Computed values

monoclinic HfO2 (space group P21/c), (Lu_Hf + Cu_i) complex, charge -2, atom: Lu with 7 O at 2.20 to 2.33 Å and 1 Cu at 2.60 Å, part of the defect; HSE06 ΔSCF on r²SCAN geometries (remark: such values missed their lab check, which had only other elements); Lu 4d binding energy minus that of lutetium substituting for hafnium in charge state -1: -0.08 eV